Calculated properties

compound & symmetry & system & functional & remark & result \\
\hline
manganese gold sulfide Mn2AuS4 & Fd-3m, #227 & Bi at the Au position (Bi_{Au}), substitution level 1/4 & r2SCAN meta-GGA & doubtful: it includes the strain energy of another functional's geometry & energy of substitution 1.4 eV \\
CaRhZn2 intermetallic & Cmcm, #63 & - & r2SCAN meta-GGA & - & average DOS within approximately ±0.4 eV of the Fermi level 0.415 states/eV per atom \\
YAlO3 & Pmc21 & (110) surface, 11.8 Å film & DFT (PBEsol) & - & surface energy 1.5 J m⁻² \\
cubic copper nitride & - & Hf at the Cu position (Hf_{Cu}), substitution level 1/24 & DFT (PBEsol) & doubtful & energy of substitution -0.4 eV \\
LaPdPb intermetallic & P-62m, #189 & (10-10) surface plane, t_film = 13.4 Å & HSE06 hybrid DFT & - & calculated electronic band gap 0.0 eV \\
YScCTe & P63mc & (11-20) surface, 9.2 Å film & r2SCAN meta-GGA & - & surface energy 1.0 J m⁻² \\
La3Au8In3 & C2/m & neutral Au vacancy (6-fold site), 28-atom cell, from the pure elements & PET-OMat-S (machine-learned potential) & - & ΔEf 0.9 eV \\
Ba4PdRh7Cd4 intermetallic & Cm, #8 & - & HSE06 hybrid DFT & doubtful: it includes the strain energy of another functional's geometry & heat of formation -0.3 eV/atom \\
copper cobalt bromide Cu2CoBr4 & I-42m, #121 & - & HISS & - & magnetic moment 0.4 μB/atom \\
V7Pt intermetallic & I4/mmm, #139 & - & HSE06 hybrid DFT & - & average DOS within approximately ±0.2 eV of the Fermi level 0.512 states/eV per atom \\
Pd3In intermetallic & Pm-3m, #221 & (311) surface plane, t_film = 6.0 Å & HISS & - & average DOS within approximately ±0.2 eV of the Fermi level 0.249 states/eV per atom \\
Y8Si3Ge5O28 & P1 & - & DFT (PBEsol) & - & one-third of the trace of the high-frequency dielectric tensor 3.680; directionally averaged long-wavelength refractive index 1.918 \\
calcium zirconate & Cmcm, #63 & (010) surface plane, t_film = 5.2 Å & HISS & - & ionization energy 4.5 eV \\
Ba2CuPoO6 & Fm-3m, #225 & neutral Cu-on-Po antisite (Cu_{Po}), supercell size: 40 atoms, reference: pure elements & r2SCAN meta-GGA & doubtful & ΔEf 3.2 eV \\
ZrTiSe2Te2 & Pm, #6 & - & DFT-LDA & - & calculated electronic band gap 0.0 eV \\
Ga2TaSbO8 & Cmmm, #65 & neutral O vacancy (V_{O}) (next to 2 Ga and 1 Ta), supercell size: 24 atoms, reference: pure elements & HSE06 hybrid DFT & doubtful: it includes the strain energy of another functional's geometry & ΔEf 5.8 eV \\